formula; space group; system; method; remark; result
Zr2InAl; P4/mmm; -; LDA; -; "near-Fermi-level density of states (DOS, window half-width ≈ 0.2 eV) 0.744 states/eV per atom; mean Fermi velocity ⟨vF⟩ 3.897 10⁵ m/s"
PtPdNi2; -; (11-20) film, about 8 Å thick, with Co for the outermost Pd; r2SCAN; -; "near-Fermi-level density of states (DOS, window half-width ≈ 0.2 eV) 0.858 states/eV per atom; spin polarisation near the Fermi level -67.47 %; maximum atom-resolved spin moment 2.243 Bohr magnetons"
Sc2SiS; R-3m; (11-20) surface, 9.2 Å film; LDA; -; near-Fermi-level density of states (DOS, window half-width ≈ 0.2 eV) 0.656 states/eV per atom
CaAuIn2(001) surface; Cmcm; 11.3 Å thick; PBEsol; -; near-Fermi-level density of states (DOS, window half-width ≈ 0.2 eV) 0.641 states/eV per atom
Sr2NiO3Cl; P4/nmm; (100) surface, 3.8 Å film; r2SCAN; -; "near-Fermi-level density of states (DOS, window half-width ≈ 0.2 eV) 0.359 states/eV per atom; spin polarisation near the Fermi level 25.13 %; maximum atom-resolved spin moment 0.899 Bohr magnetons"
Nb4B2SnS; P-6m2; -; LDA; -; near-Fermi-level density of states (DOS, window half-width ≈ 0.2 eV) 0.401 states/eV per atom
TaNiGe(100) surface; Pnma; 12.4 Å thick; r2SCAN; -; near-Fermi-level density of states (DOS, window half-width ≈ 0.2 eV) 0.794 states/eV per atom
HfPtAl(10-10) surface; P-62m; 12.3 Å thick; HSE06; -; near-Fermi-level density of states (DOS, window half-width ≈ 0.2 eV) 0.386 states/eV per atom
RhMnSe4; P2/m; 2D sheet, 1 layer thick; r²SCAN+rVV10; -; "near-Fermi-level density of states (DOS, window half-width ≈ 0.2 eV) 0.487 states/eV per atom; spin polarisation near the Fermi level 6.26 %; maximum atom-resolved spin moment 3.242 Bohr magnetons"
Sc5Bi4Te; I4/m; (100) surface, 9.3 Å film; r²SCAN+SOC; -; near-Fermi-level density of states (DOS, window half-width ≈ 0.2 eV) 0.420 states/eV per atom
Sr4S3; R-3m; (10-11) surface, 10.9 Å film; PBEsol; -; near-Fermi-level density of states (DOS, window half-width ≈ 0.2 eV) 0.368 states/eV per atom
CrCo5; Cm; -; r2SCAN; doubtful; "near-Fermi-level density of states (DOS, window half-width ≈ 0.2 eV) 0.896 states/eV per atom; spin polarisation near the Fermi level -38.45 %; Hill-averaged shear modulus GH 100.7 GPa; modulus of elasticity (Hill average) 253.7 GPa; maximum atom-resolved spin moment 2.376 Bohr magnetons; VRH Poisson's ratio 0.260"
V3Se4; C2/m; -; r2SCAN; "not the ground state; doubtful: it relaxed to a cell whose proportions differ from the given one's by over 8%"; "near-Fermi-level density of states (DOS, window half-width ≈ 0.2 eV) 0.428 states/eV per atom; spin polarisation near the Fermi level 99.99 %; maximum atom-resolved spin moment 2.311 Bohr magnetons"
Pt2NiCu3(100) surface; C2/m; 15.6 Å thick; HSE06; -; near-Fermi-level density of states (DOS, window half-width ≈ 0.2 eV) 0.377 states/eV per atom
HfZr2NbN4; R-3m; (11-20) surface, 4.8 Å film; HSE06; -; near-Fermi-level density of states (DOS, window half-width ≈ 0.2 eV) 0.528 states/eV per atom
PtPd4Bi; -; (010) film, about 8 Å thick (on the ordered crystal's own axes); WC; -; near-Fermi-level density of states (DOS, window half-width ≈ 0.2 eV) 0.961 states/eV per atom
ZrTa2Al4; I4/mmm; (101) surface, 4.2 Å film; HSE06; -; near-Fermi-level density of states (DOS, window half-width ≈ 0.2 eV) 0.655 states/eV per atom
Ca5ZnPb3(10-10) surface; P6_3/mcm; 8.1 Å thick; r2SCAN; -; near-Fermi-level density of states (DOS, window half-width ≈ 0.2 eV) 0.884 states/eV per atom
ilmenite-type CoTiO3(0001) surface; -; 9.2 Å thick; PBEsol; -; "near-Fermi-level density of states (DOS, window half-width ≈ 0.2 eV) 0.701 states/eV per atom; spin polarisation near the Fermi level -100 %; maximum atom-resolved spin moment 2.549 Bohr magnetons"
Mg5Au4Ge; P4/mmm; -; HISS; -; near-Fermi-level density of states (DOS, window half-width ≈ 0.2 eV) 0.219 states/eV per atom
ZrRuSb; F-43m; (110) surface, 11.1 Å film; LDA; -; near-Fermi-level density of states (DOS, window half-width ≈ 0.2 eV) 0.982 states/eV per atom
Pd; R-3m; -; PBEsol; -; "near-Fermi-level density of states (DOS, window half-width ≈ 0.2 eV) 2.242 states/eV per atom; mean Fermi velocity ⟨vF⟩ 2.364 10⁵ m/s"
Mg3RhCu2In3; -; slab cut parallel to the (10-10) plane, film thickness ~13 Å, plane indexed on the ordered lattice, Hg replacing the outermost In atoms; PBEsol; -; near-Fermi-level density of states (DOS, window half-width ≈ 0.2 eV) 0.427 states/eV per atom
Ti4NbN4(100) surface; I4/m; 10.0 Å thick; HSE06; -; near-Fermi-level density of states (DOS, window half-width ≈ 0.2 eV) 0.339 states/eV per atom